We ran r2SCAN+D3(BJ)-ATM+SOC on ilmenite-type MgSnO3 (at 5 GPa) and found that its enthalpy relative to the R32 structure is -11.74 meV/atom.